{"formula": "aqueous-phase scission of the silicon–oxygen bond in Si(OSiH3)2F-OSiH3 (a molecular model for SiO2) by H2SO4", "case": "3 further explicit waters, etchant at 1 mol/L, its parts already together, associative path", "xc": "LC-ωPBE-D3(BJ)/SMD//B3LYP-D4", "remark": "this method missed its lab check", "Gibbs energy of the third transition state relative to the separated reactants (Si-O breaks, 25 °C) [kJ/mol]": 73.1}
{"formula": "intermediate (local minimum) of V-O bond breaking in VO(OH)2-OVO(OH)2 (V2O5 cluster model) by HF and H3O⁺ in water", "case": "3 further explicit waters, etchant at 1 mol/L, its parts already together, a path on which the metal first binds the new group; at this point: with the bond whole and a new group other than water on the metal", "xc": "B3LYP-D4/C-PCM", "V-O distance (bond to the leaving group) [Å]": 1.803, "V-F distance (new bond) [Å]": 1.781, "angle between the new bond and the bond to the leaving group [degrees]": 110}
{"formula": "vacuum-separated ZrO2 (100) slab containing 8 cation planes and constructed from the tetragonal structure (space group P42/nmc)", "case": "indexed on a 3.6 × 3.6 × 5.2 Å cell, 2×1 cell, bare", "xc": "r2SCAN+rVV10", "remark": "not checked against measurements; it may have no barrier to the lower form; only metastable", "mean cation Bader charge in cation layer 1 (counted from the face with the higher vacuum level) [e]": 2.58, "mean cation Bader charge in cation layer 2 (counted from the face with the higher vacuum level) [e]": 2.66, "mean cation Bader charge in cation layer 3 (counted from the face with the higher vacuum level) [e]": 2.68, "mean cation Bader charge in cation layer 4 (counted from the face with the higher vacuum level) [e]": 2.69, "mean cation Bader charge in cation layer 5 (counted from the face with the higher vacuum level) [e]": 2.69, "mean cation Bader charge in cation layer 6 (counted from the face with the higher vacuum level) [e]": 2.69}
{"formula": "HCHO* → HCO* + H* on Ru(0001) precovered with 2.9 CH2CHCH2/nm²", "case": "1.02 nm² cell", "xc": "optB88-vdW//rev-vdW-DF2", "remark": "not checked against measurements; an adsorbed state may be short-lived", "reaction energy (each species adsorbed separately) [eV]": -0.34}
{"formula": "β-gallium(III) oxide", "sg": "C2/m", "case": "S atom occupying an O lattice site neighboring a Li atom occupying a Ga lattice site, in its lowest form at each charge", "xc": "hybrid DFT (HSE06)", "remark": "not checked against measurements", "relaxation volume (charge 0) [Å³]": 8.1, "slope of the formation energy with tensile biaxial strain in the (001) plane (charge 0) [meV/%]": -89, "slope of the formation energy with tensile strain under uniaxial stress along [100] (charge 0) [meV/%]": -55}
{"formula": "4H-silicon carbide", "case": "vanadium atom occupying a Si lattice site neighboring a Mg atom occupying a Si lattice site, 4H polytype, charge -2, spin 1/2, on the quasi-cubic site of Si and the quasi-cubic site of Si, about C1 symmetry, nucleus: Si with 4 C at 1.85 to 1.89 Å, 3.1 Å from the atom with the most spin", "xc": "r2SCAN on HSE06 geometries", "remark": "the isotropic part lacks core polarization", "isotropic ²⁹Si hyperfine coupling a [MHz]": -31.7, "axial ²⁹Si hyperfine coupling b (A∥ = a + 2b) [MHz]": -1.61}
{"formula": "bare In0.5Ga0.5As(110)", "case": "O atom (bonded to As and Ga of the surface) of adsorbed atomic O, coverage 0.69 per nm²", "xc": "PBEsol ΔSCF on r2SCAN+rVV10 geometries", "remark": "not checked against measurements; the alloy is an ordered stand-in; a bond of the surface opens", "core-level O 1s binding-energy shift (relative to O bonded to 2 H in gaseous H2O) [eV]": -5.03}
{"formula": "pristine (0001) facet of α-phase Al2O3", "case": "surface Al atom (bonded to 3 O, and to F of the adsorbate; 0.3 Å above the adsorbate-free surface's top heavy atom; Al-O 1.71 to 1.74 Å, Al-adsorbate F 1.78 Å) beside intact adsorbed SF4, coverage 0.73 per nm²", "xc": "r2SCAN ΔSCF on r2SCAN+rVV10 geometries", "remark": "its lab check passed, but had no case like this; partly dissociated, with a bond stretched by over 18%; at best metastable, as a reacted form is lower", "core-level Al 2p3/2 binding-energy shift (relative to the substrate's own line) [eV]": -0.05, "initial-state part of the Al 2p3/2 shift (relative to the substrate's own line) [eV]": -0.53, "final-state (screening) part of the Al 2p3/2 shift (relative to the substrate's own line) [eV]": 0.48}
{"formula": "nitrogen substituting for oxygen together with added hydrogen near the amorphous Al2O3/amorphous InGaZn4O7 interface", "case": "6.4 Å into the amorphous InGaZn4O7 from interface 1", "xc": "HISS", "remark": "one site in one model; includes a wider rearrangement of the stack; not checked against measurements", "binding energy (positive if bound) relative to a free H atom (charge +4 before and after) [eV]": 3.71, "binding energy (positive if bound) relative to a free H atom (charge +3 before and after) [eV]": 4.11}
{"formula": "reaction Ni(dmap)2* → Ni(dmap)* + dmap* on Ni/Si-terminated NiSi(111) precovered with 10.4 O per nm²", "case": "1.54 nm² cell, dmap: 1-dimethylamino-2-propoxide", "xc": "r2SCAN+rVV10//rev-vdW-DF2", "remark": "this method puts whole depositions too far uphill; the surface itself rearranges; the layer rearranges into a lower form than its reference; an adsorbed state may be short-lived; the layer has a lower arrangement that the search missed; may include a further rebuilding of the surface", "reaction energy (each species adsorbed separately) [eV]": -3.24}
{"formula": "amorphous In-Ga-Zn-O (In:Ga:Zn = 3:1:2)", "case": "O atom (bonded to 3 In and 1 Ga; 3.29 Å from the defect) at an O vacancy holding two H (charge 0; as two H on metals; the missing O was bonded to 2 In, 1 Ga and 1 Zn; nearest metals In at 2.0 Å, In at 2.2 Å, Ga at 2.3 Å, Zn at 2.8 Å and Ga at 3.3 Å)", "xc": "DFT (r2SCAN)", "remark": "not checked against measurements; a learned potential made the glass; includes a lasting rearrangement of the glass; with the core hole its sign may differ", "initial-state O 1s binding-energy shift (relative to its element's mean in the defect-free film) [eV]": 0.42, "initial-state O 1s binding-energy shift (relative to the same atom without the defect) [eV]": -0.03}
{"formula": "wurtzite aluminum nitride", "case": "Ga atom occupying an Al lattice site neighboring a Ca atom occupying an Al lattice site, charge 0, spin 1/2, about C1 symmetry, nucleus: N with 2 Al at 1.90 to 1.93 Å, 1 Ga at 1.95 Å and 1 Ca at 2.22 Å, with the most spin", "xc": "hybrid DFT (HSE06)", "net p spin on the atom (in its PAW sphere) [electrons]": 0.501}
{"formula": "amorphous In-Ga-Zn-O (In:Ga:Zn = 1:1:2)", "case": "O atom (neighbours Ga at 1.77 Å (which has 4 O), Zn at 1.92 Å (3 O), Zn at 2.01 Å (3 O); 2.58 Å from the defect) at interstitial H (charge -1; as H on metal; nearest metals Zn at 1.7 Å, Zn at 1.8 Å, Zn at 2.8 Å, Zn at 3.0 Å and In at 3.0 Å)", "xc": "DFT (r2SCAN)", "remark": "such values missed their lab check; a learned potential made the glass; usually not the lowest form at this charge", "quadrupole coupling C_Q of ¹⁷O [MHz]": -4.77, "field-gradient asymmetry η": 0.72}
{"formula": "V_O + NH complex near the a-SiO2/a-InGaZnO4 interface", "case": "0.7 Å into the amorphous InGaZnO4 from interface 2", "xc": "hybrid DFT (HSE06)", "remark": "one site in one model; not checked against measurements", "binding energy (positive if bound) relative to a free NH radical (charge 0 before and after) [eV]": 5.78}
{"formula": "RuSi", "sg": "Pm-3m", "case": "interstitial Cd", "xc": "RPBE on r2SCAN geometries", "remark": "not checked against measurements; it pushes an atom of Si off its site", "solution energy (against bulk Cd) [eV]": 7.60}
{"formula": "hafnium silicate", "sg": "I4_1/amd", "case": "Ti atom occupying a Hf lattice site, charge +1, spin 1/2, about C1 symmetry, nucleus: Ti with 7 O at 1.93 to 2.23 Å, part of the defect, 2.82 Å from the atom with the most spin", "xc": "PBEsol on HSE06 geometries", "net spin on the atom (in its Voronoi cell) [electrons]": -0.005}
{"formula": "reaction Ir(C2H4)(Cp)* → Ir(C2H4)* + (Cp)* on Ir(111)", "xc": "harmonic transition-state theory on r2SCAN+rVV10//rev-vdW-DF2", "remark": "the same calculation in rev-vdW-DF2 missed its lab check on barriers", "log10 of the backward rate constant in s⁻¹ (300 °C, per site at unit coverages)": 5.8}
{"formula": "bare rutile SnO2(110)", "case": "ordered monolayer of the alcohol C18H38O (R-OH → RO* + H*, R = octadecyl, H* on a surface anion), 2.33 molecules per nm², 1 per cell", "xc": "rev-vdW-DF2", "remark": "not checked against measurements; sensitive to the slab's thickness", "reaction energy per molecule (from the uncoated surface and the gas, negative if favourable) [eV]": -3.27, "reaction energy per area (from the uncoated surface and the gas, negative if favourable) [eV/nm²]": -7.6}
{"formula": "the reaction Ti(N(CH3)2)2Cl2* → Ti(CH3NCH2)(N(CH3)2)Cl2* + H* on Al-terminated Al3Ti(110) precovered with 7.1 CH3 per nm²", "case": "1.4 nm² cell", "xc": "harmonic transition-state theory on RPBE//rev-vdW-DF2", "remark": "an adsorbed state may be short-lived; the layer has a lower arrangement that the search missed; the program warned about an electronic state; the search may have missed a lower arrangement of the layer; the layer is metastable; may be too fast, as any rise to the separated fragments isn't counted; the reactant is unbound in this method, so this means little", "log10 of the forward rate constant in s⁻¹ (200 °C)": -19.3, "log10 of the forward rate constant in s⁻¹ (300 °C)": -13.9, "log10 of the forward rate constant in s⁻¹ (400 °C)": -10.0}
{"formula": "amorphous indium-zinc oxide (1:5 In:Zn)", "case": "Zn atom (with a share of the trapped electrons; neighbours O at 1.91 and 2.03 Å; nearest metal Zn at 2.34 Å; 2.6 Å from the defect) at interstitial H (charge -1; as a hydroxyl; nearest metals Zn at 2.3 Å, Zn at 2.3 Å, Zn at 2.6 Å, In at 2.6 Å and In at 2.6 Å)", "xc": "LAK on r2SCAN geometries", "remark": "such values missed their lab check; a learned potential made the glass; metals trap two of the electrons, and in HSE06 such forms are almost never as stable as charge +1", "quadrupole coupling C_Q of ⁶⁷Zn [MHz]": 45.6, "field-gradient asymmetry η": 0.42}
{"formula": "Zn2SnO4", "sg": "P4122", "case": "Pt on Sn's site, in the growth that favours it most, with chemical potentials relative to the elements of 0 eV for Pt and -3.41 eV for Sn", "xc": "r2SCAN with HSE06 band edges", "remark": "not checked against measurements", "formation energy with Fermi level at valence band top (charge +1) [eV]": -1.07, "formation energy with Fermi level at valence band top (charge 0) [eV]": 0.01, "formation energy with Fermi level in mid gap [eV]": 0.01}
{"formula": "amorphous In-Ga-Zn oxide (In:Ga:Zn = 1:4:1)", "case": "O atom (of a hydroxyl; neighbours Ga at 2.08 Å (which has 5 O), In at 2.18 Å (5 O), In at 2.38 Å (6 O); H at 0.989 Å; 0.99 Å from the defect) at interstitial H (charge +1; as a hydroxyl; nearest metals Ga at 2.4 Å, Zn at 2.5 Å, In at 2.6 Å, In at 2.8 Å and Zn at 3.4 Å)", "xc": "HSE06 ΔSCF on r2SCAN geometries", "remark": "a learned potential made the glass; without the cell's charged background, about 0.2 eV higher per unit of positive charge", "core-level O 1s binding-energy shift (relative to its element's mean in the defect-free film) [eV]": 1.64}
{"formula": "amorphous indium-gallium oxide (2:1 In:Ga)", "case": "O atom (neighbours In at 2.05 Å (which has 5 O), In at 2.13 Å (6 O), In at 2.17 Å (6 O)), defect-free, quenched sample 6, 1 eV broadening, energy scale calibrated to ZnO's measured peak", "xc": "LAK with a full core hole on r2SCAN geometries", "remark": "such values missed their lab check; a learned potential made the glass", "onset of the O K-edge absorption (where the cross-section reaches 0.25 Mb) [eV]": 531.37, "centroid of the O K-edge absorption (over 528 to 548 eV) [eV]": 538.04, "peak energy of the O K-edge absorption (1st of 2 peaks) [eV]": 533.2, "peak energy of the O K-edge absorption (2nd of 2 peaks) [eV]": 538.4}
{"formula": "amorphous Al2O3 on β-Ga2O3(-201)", "case": "O atom (bonded to 3 Ga at 1.86 to 1.95 Å; 2.5 Å from the defect's centre; 6.0 Å into the β-Ga2O3 from the other interface) at an O vacancy (charge 0; 6.0 Å into the β-Ga2O3 from the interface) in a stack", "xc": "HSE06 ΔSCF", "remark": "atoms' shifts narrowly missed their lab check; one small model of the interface; the glass has partly ordered", "core-level O 1s binding-energy shift (relative to the mean line inside the β-Ga2O3 without the defect) [eV]": 0.10}
{"formula": "complex of one oxygen vacancy and 2 hydrogen atoms near the interface of Al2O3 on In0.5Ga0.5As(110)", "case": "0.3 Å into the amorphous Al2O3 from interface 1, the upper (110) face of In0.5Ga0.5As against Al2O3", "xc": "TASK", "remark": "one site in one model; one charge is only metastable; includes a wider rearrangement of the stack; the same calculation in HSE06 missed its lab check", "transition level above valence band of In0.5Ga0.5As (+2/+1) [eV]": 1.97, "transition level above valence band of In0.5Ga0.5As (+2/0) [eV]": 0.90}
{"formula": "SF6 on GaN(0001) with 75% of top Ga sites capped by NH2 and 25% by NH3", "case": "coverage 0.95 per nm², intact", "xc": "r2SCAN+rVV10", "remark": "the slab has an unscreened polarization field", "net Bader charge on the adsorbate [e]": -0.02, "vacuum level shift on adsorption [eV]": -0.05}
{"formula": "diamond-cubic germanium", "case": "substitutional Ru impurity, at the measured lattice, charge -1, spin 1/2, about C3v symmetry, nucleus: Ge with 4 Ge at 2.45 Å, 6.23 Å from the atom with the most spin, mean of 3 alike", "xc": "r2SCAN on HSE06 geometries", "remark": "sensitive to the k-mesh; rough, as it's sensitive to the k-mesh; the isotropic part lacks core polarization", "isotropic ⁷³Ge hyperfine coupling a [MHz]": -23.7, "axial ⁷³Ge hyperfine coupling b (A∥ = a + 2b) [MHz]": -0.94}
{"formula": "cadmium telluride", "sg": "F-43m", "case": "in biaxial tension in (100), equal strains in the plane, free along its normal", "xc": "DFT (r2SCAN)", "remark": "not checked against measurements; in r2SCAN an instability sets in before the peak", "ratio of the ideal strength to the biaxial modulus": 0.195}
{"formula": "transition state of the gas-phase abstraction Ti(CH3CH(CH3)O)4 + CH3 → Ti(CH3CH(CH2)O)(CH3CH(CH3)O)3 + CH4", "case": "doublet path", "xc": "ωB97X-D3(BJ)", "C-H distance (breaking bond) [Å]": 1.34, "C-H Mayer bond order (breaking bond)": 0.51, "C-H distance (forming bond) [Å]": 1.36, "C-H Mayer bond order (forming bond)": 0.54}
{"formula": "bare Ti(0001)", "case": "surface Ti atom (bonded to H and 9 Ti; level with the adsorbate-free surface's top heavy atom; one of 2 alike) beside the adsorbed product of the step NH3 → NH2* + H* (NH3 dissociates at a bond to H), coverage 0.84 per nm²", "xc": "r2SCAN on r2SCAN+rVV10 geometries", "remark": "the product may have lower forms", "Bader charge of Ti (ground state) [e]": -0.02, "Bader charge of Ti (with the core hole, counting its charge) [e]": -0.56}
{"formula": "the reactant complex of the gas-phase protolysis Nb(N(CH3)2)5 + N2H4 → Nb(N(CH3)2)4(NH2NH) + HN(CH3)2", "case": "singlet", "xc": "ωB97X-D3(BJ)", "entropy at 298 K and 1 bar relative to the separated reactants [J/(mol K)]": -182.2, "total Hirshfeld charge on the first reactant's atoms [e]": -0.15}
{"formula": "bare Cu(100) slab", "case": "C atom (bonded to O and Mo; one of 4 alike) of intact adsorbed Mo(CO)6, coverage 0.99 per nm²", "xc": "RPBE ΔSCF on r2SCAN+rVV10 geometries", "remark": "not checked against measurements; at best metastable, as a reacted form is lower", "core-level C 1s binding-energy shift (relative to C bonded to O and Mo in gaseous hexacarbonylmolybdenum, after adding the adsorbate-free surface's work function) [eV]": -2.70}